We ran r2SCAN meta-GGA on LaHg2Cd (Fm-3m) and found that its states at the Fermi level is 0.41 per eV per atom.
We ran r2SCAN meta-GGA on ZrV2Ga4 (I4/mmm) and found that its states at the Fermi level is 0.17 per eV per atom.
We ran r2SCAN meta-GGA on La2CrAl3 (R-3m) and found that its states at the Fermi level is 0.50 per eV per atom.
When CaRh2In9 (P6/mmm) is calculated with r2SCAN meta-GGA, the states at the Fermi level is 0.31 per eV per atom.